compound & case & theory & remark & energy of the substitutional N above the most stable state of N there [eV] & energy of the interstitial N above the most stable state of N there [eV] \\
\hline
intergranular diffusion of nitrogen along the Σ5(210)[001] symmetrical tilt boundary of bcc tungsten & - & r2SCAN meta-GGA & this method missed its lab check & 1.03 & 0.00 \\
N interface diffusion at the Mo(110) ∥ Ru(0001) CSL interface & commensurate 15:16 supercell, rotated 24.7°, with Ru strained 3%/0.9% & GGA-PBEsol & the same calculation in r2SCAN missed its lab check; an idealized interface & 0.88 & 0.00 \\